* Mo adatom on the Si-terminated (112) surface of C11b MoSi2, top atoms shifted to the lowest form found in the cut's own cell: RPBE (remark: the same calculation in r2SCAN missed its lab check on pure metals' adatoms; a lower path may exist; may depend on the cell's size; uses lower magnetic states in which it wasn't relaxed; this form of the face wouldn't be stable in equilibrium; may not be converged with the cell's size) ΔE_f + ΔE_m for diffusive transport along [11-1], stoichiometric crystal at 300 °C 3.40 eV, E_f + E_m, diffusion ⊥ [11-1], stoichiometric, 300 °C 3.49 eV
* tungsten silicide in I4/mmm, Si vacancy (VSi): DFT (PBEsol) (remark: the same calculation in r2SCAN missed its lab check on diffusion in compounds; may not be converged with the cell's size) sum of defect formation energy and basal-plane migration barrier, stoichiometric crystal at 300 °C 2.67 eV, Q∥c (formation plus migration), stoichiometric crystal at 300 °C 3.20 eV